Calculated properties

trigonal ordered Sc$_{0.5}$Ga$_{0.5}$N (P3m1) by SCAN -> hole mass (harmonic mean over directions) 2.496 m_e